Computed values

With DFT (r2SCAN), we obtain for Sr2MgWO6 (C2/m) a ρ of 6.43 g/cc.

Calculations on Pd3La2Ge4Si (No. 115) with DFT (r2SCAN) yield a ρ of 7.79 g/cc.

Calculations on Cu2UGe2 (No. 139) with DFT (r2SCAN) yield a ρ of 9.91 g/cc.

Calculations on CrCo3S4 (No. 215) with DFT (r2SCAN) yield a ρ of 4.07 g/cc.

Calculations on Cr4AlSi (P4/mmm) with DFT (r2SCAN) yield a ρ of 5.80 g/cc.

Calculations on LaCuAlGe2 (I-4m2) with DFT (r2SCAN) yield a ρ of 6.43 g/cc.

With DFT (r2SCAN), we obtain for RhPtAgSn (F-43m) (remark: elastically unstable) a ρ of 13.3 g/cc.

With r2SCAN+rVV10, we obtain for AuAgY2Se4 (No. 187) a ρ of 5.55 g/cc.

Calculations on Zn3Pd4La2Ge (No. 115) with DFT (r2SCAN) (remark: elastically unstable) yield a ρ of 8.30 g/cc.

Calculations on SrO2 (Pnma) with DFT (r2SCAN) (remark: elastically unstable) yield a ρ of 4.36 g/cc. When SrO2 (I4/mmm) is measured, the density is 4.78 g/cm³.

With DFT (r2SCAN), we obtain for Sn4RhNiLa2 (No. 38) (remark: metallic, and in good metals electrons carry most of the heat) a ρ of 7.83 g/cc, a modulus of hydrostatic compression of 83.8 GPa, a θD of 238 K and a theoretical minimum κL of 0.54 W/m-K.

Calculations on Sc4TiSb5 (I4/mmm) with DFT (r2SCAN) yield a ρ of 5.63 g/cc.

Calculations on NiB2S4O16 (No. 15) with r2SCAN+U yield a ρ of 2.86 g/cc.

Calculations on Co6VSi (No. 123) with DFT (r2SCAN) (remark: elastically unstable) yield a ρ of 8.27 g/cc.

With r2SCAN+rVV10, we obtain for CuGe2Te4 (No. 111) a ρ of 5.81 g/cc.

Calculations on AgSnO(PO4) (C2/c) with DFT (r2SCAN) yield a ρ of 5.64 g/cc.

Calculations on Ti2P2O12S (No. 9) with DFT (r2SCAN) yield a ρ of 2.77 g/cc.

Calculations on Cu2BaSiTe4 (No. 23) with r2SCAN+rVV10 yield a ρ of 5.45 g/cc.

Calculations on Sn4AuAg3Sr2 (No. 115) with DFT (r2SCAN) yield a ρ of 7.65 g/cc.

Calculations on C7H8ClNOZn (No. 19) with r2SCAN+rVV10 yield a ρ of 1.86 g/cc.

With r2SCAN+rVV10, we obtain for Cs2NaYbCl6 (Fm-3m) a ρ of 3.79 g/cc.

Calculations on BiPd4Ba2Sb3 (No. 115) with r2SCAN+rVV10 yield a ρ of 8.60 g/cc.

Calculations on TaCrCo (Amm2) with DFT (r2SCAN) yield a ρ of 12.2 g/cc.

Calculations on HfNb2In (P4/mmm) with DFT (r2SCAN) (remark: elastically unstable) yield a ρ of 10.2 g/cc.

With DFT (r2SCAN), we obtain for GaZn3Cu4La2 (No. 115) a ρ of 7.29 g/cc.

Calculations on Hf2Sb2S7 (Imm2) with r2SCAN+rVV10 yield a ρ of 4.90 g/cc.

Calculations on SrTaF6 (R-3m) with DFT (r2SCAN) yield a ρ of 3.77 g/cc.

With DFT (r2SCAN), we obtain for Cu6Ge (R-3m) (remark: elastically unstable) a ρ of 8.97 g/cc.

Calculations on Pd4Ba2Sb3P (No. 115) with DFT (r2SCAN) yield a ρ of 7.78 g/cc.

Calculations on MoBi2O6 (No. 121) with DFT (r2SCAN) yield a ρ of 7.20 g/cc. In the lab, MoBi2O6 (γ, Pca21) shows a density of 8.26 g/cm³ (observed density).

Calculations on PuLiCs2Cl6 (No. 225) with r2SCAN+rVV10 yield a ρ of 4.17 g/cc.

With DFT (r2SCAN), we obtain for Sn2Au4Y (No. 166) (remark: elastically unstable) a ρ of 12 g/cc.